Computed values

cubic TiSrO$_{3}$ (space group #221)
functional: PET-OMat-S (machine-learned potential)
bulk modulus B$_{0}$: 169 GPa
observed: bulk modulus 176 GPa (tausonite, powder, isothermal, static compression)

Ge$_{3}$Si$_{3}$N$_{8}$ (space group #166)
functional: SevenNet-0 (machine-learned potential)
bulk modulus B$_{0}$: 267 GPa

Sb$_{4}$Se$_{3}$Te$_{3}$ (space group #12)
functional: PET-OMAD-S (machine-learned potential)
bulk modulus B$_{0}$: 32 GPa

Ru$_{6}$YLaB$_{4}$ (space group #191)
functional: MACE-MPA-0 (machine-learned potential)
bulk modulus B$_{0}$: 180 GPa

MoCr$_{3}$ (space group #225)
functional: PBE
bulk modulus B$_{0}$: 255 GPa

SiGe (space group #51)
functional: PBE
bulk modulus B$_{0}$: 74 GPa

In$_{4}$Al$_{2}$SbAs$_{4}$P (space group #1)
functional: PBEsol
bulk modulus B$_{0}$: 60 GPa

In$_{7}$Al$_{2}$Ni$_{6}$ (space group #146)
functional: PET-OMat-S (machine-learned potential)
bulk modulus B$_{0}$: 100 GPa

ScBSO2 (space group Cc)
functional: PBE
bulk modulus B$_{0}$: 112 GPa

W$_{2}$NbTaO$_{8}$ (space group #35)
functional: PBEsol
bulk modulus B$_{0}$: 275 GPa

Bi$_{3}$NiPt$_{2}$Lu$_{3}$ (space group #44)
functional: PBEsol
bulk modulus B$_{0}$: 101 GPa

In$_{5}$AlPNAs$_{3}$Sb (space group #1)
functional: PET-MAD-S 1.6 (machine-learned potential)
bulk modulus B$_{0}$: 64 GPa

Ni3PdSi4 (space group Pm)
functional: MACE-MPA-0 (machine-learned potential)
bulk modulus B$_{0}$: 159 GPa

Mg$_{4}$S$_{3}$Te (space group #6)
functional: PBEsol
bulk modulus B$_{0}$: 50 GPa

Al$_{2}$In$_{2}$BAs$_{5}$ (space group #8)
functional: PET-MAD-S 1.6+D3(BJ) (machine-learned potential)
bulk modulus B$_{0}$: 70 GPa

NiFe$_{2}$Ru (space group #123)
functional: PET-OMat-S (machine-learned potential)
remark: doubtful: it relaxed to a cell whose proportions differ from the given one's by over 8%
bulk modulus B$_{0}$: 163 GPa